Computed values

At the r2SCAN+rVV10 level, cubic (B1) AlN with 4.17% cation-site Hf and 4.17% anion-site C substitution (relaxed lattice parameters and positions (zero stress), one Al46Hf2C2N46 SQS, no configurational averaging) shows a volume/cation of 16.92 Å3. At the r2SCAN+rVV10 level, the etch step (*O)3Si(NH2) + H2O(g) → (*O)3Si(OH) + NH3(g) (H2O replacing NH2) on low-cristobalite SiO2(101) carrying 4.9 single silanol (≡Si–OH) sites per nm² (in-plane cell area of 1.63 nm²) shows a Δμ per cell along the outward normal (final minus initial surface, any gaseous product removed) of -0.05 e Å. According to r2SCAN + spin-orbit coupling + Boltzmann transport with a constant mean free path, Y5Ir3 (P63/mcm, hexagonal) (structure optimized with r2SCAN) (remark: the same calculation in r2SCAN missed its lab check; the structure isn't fully relaxed; the mean Hall coefficient's sign depends on the scattering that is assumed) has a single-band carrier concentration at 295 K from the absolute value of the mean RH of 1.21 ×10²² cm⁻³ and a Hall mobility per nm of mean free path at 295 K of 1.29 cm² V⁻¹ s⁻¹. According to B3LYP-D4/C-PCM, the second transition state in the aqueous cleavage of the Si-O bond of Si(OH)-O at a corner of the prism Si6O9, on the edge between its two triangles, whose other corners bear H (a cluster model of SiO2) by H3PO4 (3 further explicit waters, etchant at 1 mol/L, associative path; at this point: Si-O breaks and 2 H transfers) has an internuclear distance of the scissile Si–O bond to the leaving group of 1.993 Å and a magnitude of the imaginary frequency ν‡ of 512 cm⁻¹. According to HSE06-D3(BJ)//r2SCAN+rVV10, the reaction N-H* + MoCp2H2 → N-MoH2(C5H5)* + CpH (MoCp2H2 = bis(cyclopentadienyl)dihydridomolybdenum) on AlN(0001), with NH2 on three in four of the top Al atoms and NH3 on the rest (1.00 nm² cell) (remark: not checked against measurements; other bonds change too; the gaseous product is hardly bound there; the polar slab has an unscreened field) has a reaction energy with the products still adsorbed, referenced to the separated reactants of 1.73 eV. At the transition-state theory on HSE06-D3(BJ)//r2SCAN+rVV10 with a ωB97M-V cluster correction level, the etch step (*Ge)(*GeH)(*Si)Si(OH) + H2O(g) → (*Ge)(*GeH)Si(OH)2 + *SiH (H2O breaking the Si-Si back bond) on H/Si0.5Ge0.5(100)-(2×1) at a coverage of one H on each dimer atom (Si site, nearest neighbors before the step: O 1.66 Å, Si 2.36 Å, Ge 2.40 Å, Ge 2.47 Å, bond broken: 2.36 Å, cell area: 1.22 nm²) (remark: r2SCAN+rVV10 missed its lab check on barriers; one random arrangement of the alloy) shows a base-10 logarithm of the reaction rate in s⁻¹ per unoccupied site, starting from the gaseous reactant at 1 Torr and 25 °C of -17.6, a base-10 logarithm of the reaction rate in s⁻¹ per unoccupied site, starting from the gaseous reactant at 1 Torr and 250 °C of -9.2, a base-10 logarithm of the reaction rate in s⁻¹ per unoccupied site, starting from the gaseous reactant at 1 Torr and 600 °C of -4.6, a decadic logarithm of the barrier-crossing rate constant in s⁻¹ from the adsorbed state at 25 °C of -14.8, a decadic logarithm of the barrier-crossing rate constant in s⁻¹ from the adsorbed state at 250 °C of -3.5 and a decadic logarithm of the barrier-crossing rate constant in s⁻¹ from the adsorbed state at 600 °C of 2.5. At the ωB97X-D3(BJ) level, gaseous GeFBr (name: bromofluorogermylene) shows an ω_harm (mode 1 of 3, numbered by increasing wavenumber) of 187 cm⁻¹, an ω_harm (mode 2 of 3, numbered by increasing wavenumber) of 310 cm⁻¹ and an ω_harm (mode 3 of 3, numbered by increasing wavenumber) of 679 cm⁻¹. According to DD-PBE0 on HSE06 geometries, a carbon atom occupying an oxygen lattice site complexed with a silicon atom occupying a hafnium lattice site in monoclinic hafnium oxide (P21/c, monoclinic) (charge +3, spin 1/2, on the O site with 3 Hf at a mean 2.08 Å, about C1 symmetry, nucleus: Hf with 7 O at 2.02 to 2.32 Å, 3.35 Å from the atom with the most spin) has a spin density integrated over the atom's Voronoi cell of 0.008 electrons.